* Ba2CaF6 (barium calcium fluoride) in P-3m1: GGA-PBEsol modulus of rigidity (Hill average) 24.36 GPa, polycrystalline Young's modulus (Hill) 65.04 GPa, elastic stiffness c11 90.98 GPa, elastic stiffness c12 54.60 GPa, elastic stiffness c13 48.65 GPa